Crystal	Case	Method	Calculated band gap [eV]
Hf1 S3 Se1 Sn1	2D sheet, uniaxial strain of +1.6% in the sheet plane, transverse to the shortest primitive vector	HSE	0.9